Calculated properties

- β-Ga2O3 (C2/m) with Ti on 2.5% of the Ga sites (9.5×10²⁰ cm⁻³), periodic array of neutral dopants, site beside 6 O, at the undoped r2SCAN lattice: r²SCAN (remark: not checked against measurements; dopant states pin the Fermi level, so the carrier count is an estimate) difference in Fermi level depth in the conduction band (with SOC minus without, undoped host, rigid bands, equal electron count) 0.000 eV
- polar o-Hf₀.₅Zr₀.₅O₂ with 6.25% of the cations replaced by Ce, (001) film at +1% biaxial strain, one quasi-random Hf15Zr15Ce2O64 cell: DFT-LDA (remark: not checked against measurements) lattice parameter a 5.267 angstrom, cell length b 5.075 angstrom, c 5.008 angstrom
- amorphous SiO2 with 4.1 Si-CH3 per nm², one impact of a neutral 25 eV Ar atom, incident along the normal, aimed at a point 0.1 Å from the highest Si atom, on a line that passes 1.28 Å from H 1.7 Å above the top and 1.40 Å from C 0.8 Å above the top, slab at 0 K, depths below the host's highest atom, negative above it: r2SCAN molecular dynamics (remark: the total energy wasn't well conserved; one trajectory, not a mean; a learned potential made the glass) PE gain (t = 37.2 fs) 13.15 eV, PE gain (t = 54.2 fs) 11.79 eV, PE gain (t = 70.6 fs) 11.29 eV, PE gain (t = 85.6 fs) 11.70 eV, PE gain (t = 116 fs) 12.51 eV, PE gain (t = 130.8 fs) 10.46 eV
- clean ruthenium (0001) surface, ordered monolayer of the amine C4H11N (R-NH2 → RNH2*, R = butyl): optB88-vdW on rev-vdW-DF2 geometries (remark: this kind of calculation missed its lab check) most stable coverage by energy per molecule (among 3.97, 4.54 and 5.29) 3.97 molecules/nm²
- hydroxylated m-ZrO₂(1̄11), bridging OH coverage 4.5 nm⁻², HfCl4 adsorbed, 1.33 nm² cell, gas at 10 Pa: transition-state theory on ωB97M-V//r2SCAN+rVV10 (remark: not checked against measurements; includes a rearrangement of the surface) log10 θeq of the intact molecule at 250 °C, neglecting reactions 0.0
- AlN(0001) with 3/4 ML NH₂ and 1/4 ML NH₃ on the top-layer Al atoms, reaction MoO2Br2 → MoO2Br2* (in which the surface's N-H bond parts), 1.00 nm² cell, gas at 10 Pa: transition-state theory on rev-vdW-DF2//r2SCAN+rVV10 (remark: this method missed its lab check on sticking probabilities; includes a surface proton's move; the polar slab has an unscreened field; with estimated vibrations) log10 of the surface reaction rate constant relative to the adsorbed state, k in s⁻¹, T = 250 °C 7.9
- Sr-doped tetragonal (P42/nmc) HfO₂ with Sr on 6.25% of cation sites and compensating vacancies on 3.12% of O sites, clamped to the polar phase's (111) plane at 0% biaxial strain, in its own lowest orientation, one quasi-random Hf30Sr2O62 cell: r2SCAN+rVV10 (remark: the tetragonal cell is distorted, and is tetragonal only on average) calculated density 10.060 g/cm3, effective polar-mode frequency 240 cm⁻¹
- C at the coincidence interface of Mo(110) with Ti-terminated TiN(111), one solute atom per 0.98 nm², matched at 14:13 surface cells, rotated by 0.8°, TiN strained by 0.2% and -2.7%: RPBE (remark: the same calculation in r2SCAN missed its lab check; an idealized interface, with no sites tried inside the TiN) Rice-Wang ΔW_sep per solute, solute retained on the cleaved TiN surface (< 0 embrittling) 0.69 eV
- beta-Si₃N₄ in P6₃/m, point defect As_Si, charge -2, spin 1/2, about C1 symmetry, nucleus: Si with 4 N at 1.70 to 1.75 Å, 2.7 Å from the atom with the most spin: r2SCAN on HSE06 geometries (remark: this charge is never the stable one) net unpaired spin inside the atomic Voronoi polyhedron 0.032 electrons
- gas-phase reaction Co(CH2CHCH2)(CO)3 → Co(CH2CHCH2)(CO)2 + CO: a collision-limit estimate on ωB97M-V//PBE0-D3(BJ) with Lindemann falloff (remark: not checked against measurements) log10 of the upper-bound rate coefficient in s⁻¹ (300 °C, 100 Pa N₂ buffer gas) 6.3
- a-Si₂N₂O, one H2 molecule: r2SCAN+rVV10 (remark: not checked against measurements; a learned potential made the glass) overall permeation barrier along the optimal minimum-energy path (MEP) through the glass, referenced to the isolated gas species (5-cell median) 1.17 eV, permeation barrier including zero-point energy, from the gas phase to the top of the easiest path through the glass (median over 5 cells) 1.36 eV, activation energy for diffusion, from the most stable site to the top of the easiest path through the glass (median of 5 cells) 1.25 eV, ZPVE-corrected diffusion energy barrier (top of the easiest percolation path through the glass, lowest-energy site taken as zero, median over 5 cells) 1.37 eV
- surface reaction cyclo[C(CH₂CH₃)(O)CHCHCHCH](a) → CH₃CH₂C(O)CHCHCHCH(a) on the Rh(111) facet: optB88-vdW//rev-vdW-DF2 (remark: not checked against measurements) ΔE_rxn (species adsorbed separately) -0.40 eV
- bare Al(111) following chlorine adsorption, 7.3 × 10¹⁴ cm⁻² Cl added, reaction Cl(g) → Cl(surface), 0.83 nm² cell: rev-vdW-DF2//r2SCAN+rVV10 (remark: r2SCAN+rVV10 missed its lab check; a rebuilt layer, which a real surface needn't reach) avg. reaction energy, zero to current coverage -3.63 eV
- wurtzite-structure GaN with an overall cation-site Sc fraction of 41.7% and the dopants placed only in every other basal plane, stress-free, Ga28Sc20N48 cell: DFT-LDA (remark: not checked against measurements) k_t² 8.0 %
- ZrCp(NMe2)3 adsorbed on bare Ti(0001), coverage 0.84 per nm², intact: vdW-DF2 (remark: at best metastable, as a reacted form is lower in r2SCAN+rVV10) shortest adsorbate–surface C–Ti distance 2.14 angstrom
- polar o-ZrO₂ (Pca2_1) with a cation sublattice that is 12.5% Mo and 6.25% vacant, the vacancies compensating the Mo, stress-free, one quasi-random Zr26Mo4O64 cell, single domain, axis 1 the long one and 3 along the polarization as counted from fluorite: r²SCAN (remark: not checked against measurements; uncertain, as one strain is very soft; functionals disagree widely) d33 -0.8 pm/V